## Hf₂S₃Se (Pm)
LDA results
volume: 21.6 Å^3/atom

## Pb₂BiInS₅ (Cmc2₁)
GGA-PBEsol results
speed of sound (shear waves, polycrystal): 1.700 km s⁻¹
Debye temperature from elastic constants: 195.9 K

## AuAsTe₄ (C2/m), under 6 GPa
r²SCAN results
lowest zone-center optical phonon frequency (negative if imaginary): 54.66 cm^-1

## RbSiH₂ (C2)
LDA results
electron effective mass m*: 0.47 m_0

## Sr3CaBr8 (I4/mmm), +3% uniaxial strain along [001]
GGA-PBEsol results
strain energy per atom: 5.137 meV atom⁻¹
uniaxial stress σ (positive in tension): 1.707 GPa

## Mg₂CdHgS₂Se₂ (Pmm2)
PET-OMAD-S (machine-learned potential) results
bulk modulus K: 52 GPa

## Ba₂MgSb₂ (Cmc2₁)
PET-MAD-S 1.6 (machine-learned potential) results
Voigt–Reuss–Hill shear modulus: 17.18 GPa
Young's modulus (Voigt–Reuss–Hill average): 43.28 GPa
Voigt-Reuss-Hill Poisson ratio ν_VRH: 0.259
polycrystalline longitudinal elastic wave velocity vl: 3.365 km s⁻¹
speed of sound (shear waves, polycrystal): 1.918 km s⁻¹
Debye temperature from elastic constants: 187.8 K

## Cd2AsI (I-42d), at 3 GPa
GGA-PBEsol results
lowest zone-center optical phonon frequency (negative if imaginary): 14.28 cm^-1